DFT (r2SCAN) predicts that Ca2Cu5Au12 (R-3m) has a lightness in the CIE L*a*b* color space of 82, an a* of 5, a CIE b* of 10 and a chroma C* of 12.